rev-vdW-DF2 predicts that the CH3C(C)C(CH)CH3/Ru(10-11) adsorption system has a net Bader charge of the adsorbate of -0.94 e, a ΔWF on adsorption, 0.93 nm² per adsorbate of -0.83 eV and an ω_max of the adsorbate (harmonic) of 3026 cm⁻¹.